Simulation summary

When monoclinic InTeCl(100) (space group P21/c, #14) (top layer TeCl, then In) is calculated with r2SCAN+rVV10, the surface energy per unit area is 0.18 J/m². We ran r2SCAN meta-GGA on tetragonal BaCu2S2(001) (space group I4/mmm, #139) (top layer a half-occupied layer of Ba, then S) (remark: The ionisation energy lies outside the usual range, so it may be wrong) and found that its surface energy per unit area is 0.65 J/m².